DFT results

compound & space group & theory & density of states at the Fermi energy [per eV per atom] \\
\hline
Ca₆AgZn & I4/mmm, tetragonal & DFT (r2SCAN) & 0.97 \\
ScPt & Cmcm, orthorhombic & DFT (r2SCAN) & 0.71 \\
La2Ag6Al9 & P6/mmm & DFT (r2SCAN) & 0.30 \\
CaAg₃Ga₂ & Cmmm, orthorhombic & DFT (r2SCAN) & 0.33 \\
VRhAl2 & P4/mmm & DFT (r2SCAN) & 0.63 \\
Ca2MgPt2Al3 & Cm & DFT (r2SCAN) & 0.43 \\
PdCu3Zn4 & I4/mmm & DFT (r2SCAN) & 0.24 \\
PtCu₂Au & P4/mmm, tetragonal & DFT (r2SCAN) & 0.27 \\
Cu₅GaSe₆ & Fmm2, orthorhombic & DFT (r2SCAN) & 0.69 \\
Sc₃Te₂ & Pnma, orthorhombic & DFT (r2SCAN) & 0.42 \\
Sc3Ag & Imma & DFT (r2SCAN) & 0.35 \\
FeGe₂ & C2/m, monoclinic & DFT (r2SCAN) & 0.26 \\
Zr2PS & R3m & DFT (r2SCAN) & 0.68 \\
Mg₂ZrAg & P4/mmm, tetragonal & DFT (r2SCAN) & 0.48 \\
La₂MgGa & Cmcm, orthorhombic & DFT (r2SCAN) & 0.74 \\
Y₃Ir₇Zn₂ & R-3m, rhombohedral & DFT (r2SCAN) & 0.64 \\
CaLaPdAg & F-43m, cubic & DFT (r2SCAN) & 0.65 \\
ScPd₂Cu₃ & C2/c, monoclinic & DFT (r2SCAN) & 0.38 \\
Mg2Pd5Si & Pbam & DFT (r2SCAN) & 0.21 \\
Ca₂Rh₃IrP₄ & P-4m2, tetragonal & DFT (r2SCAN) & 0.33 \\
NiAu₂Sn₄ & R-3m, rhombohedral & DFT (r2SCAN) & 0.45 \\
La₆Ge₂AsSe₃ & C2/m, monoclinic & r2SCAN+rVV10 & 0.21 \\
Ti5C4O & C2/m & DFT (r2SCAN) & 0.30 \\
SrPdP & I41md & DFT (r2SCAN) & 0.40 \\
Ag3Au12Sn & P4/mmm & DFT (r2SCAN) & 0.29 \\
Sc2GeN & R-3m & DFT (r2SCAN) & 0.26 \\
La₄Pt₂Ag₅ & P2/m, monoclinic & DFT (r2SCAN) & 0.64 \\
Ba₂Pt₆SnSi & C2/m, monoclinic & DFT (r2SCAN) & 0.26 \\
Sr₂Ag₄Zn & P2₁/m, monoclinic & DFT (r2SCAN) & 0.39 \\
Nb₃PTe₃ & P6₃/m, hexagonal & DFT (r2SCAN) & 0.39 \\
La₇Ru₂Ge₂ & Imm2, orthorhombic & DFT (r2SCAN) & 0.86 \\
SrPt3Cu2 & P6/mmm & DFT (r2SCAN) & 0.45 \\